First-principles data

Task: estimate the B3LYP-D4/C-PCM with 12 explicit outer waters result for the aqueous species MoOF5²⁻ (oct., spin mult. 2).
Answer: mean length of the Mo–F bonds 1.998 Å, average Mo–O(oxo) bond length 1.684 Å, number of solute–outer water hydrogen bonds with the solute as donor 0.00 and number of H-bonds accepted by the solute from the outer waters 6